Ru(0001) with a (2×2) O adlayer at quarter-monolayer coverage in hcp hollows, band of the bend of CH bonded to two C and Pt (mixed with the C-C stretch of CH bonded to two C and Pt; the 3rd highest in wavenumber of 5 such; 3 modes per cell) at the reacting site after the step Pt(MeCp)Me3 → C9H15Pt* + H* (Pt(MeCp)Me3 dissociates at a C-H bond of the ring's methyl), cell area 1.0 nm² / r²SCAN+rVV10 (remark: such values missed their lab check in r2SCAN+rVV10; the product may have lower forms) / harmonic wavenumber of the band's lowest mode: 1049 cm-1 / harmonic wavenumber of the band's highest mode: 1068 cm-1
SiO<sub>2</sub>(101) (α-cristobalite, 4.9 single silanols/nm²), band of the bend of OH bonded to Si (mixed with the Si-O stretch of OH bonded to Si; motion of the slab's own bonds; 5 modes per cell) at the reacting site after the step Sn-O-H* + HfCl4 → Sn-O-HfCl3* + HCl (earlier: SnCl4 binds at O-H and loses Cl as HCl, then H2O replaces the grafted group's Cl with OH, releasing HCl (three times)), cell area 1.6 nm² / r²SCAN+rVV10 (remark: such values missed their lab check in r2SCAN+rVV10; the product may have lower forms) / harmonic wavenumber of the band's lowest mode: 863 cm-1 / harmonic wavenumber of the band's highest mode: 915 cm-1 / harmonic wavenumber (as seen by a field normal to the surface): 896 cm-1 / harmonic wavenumber (as seen by a field parallel to the surface): 887 cm-1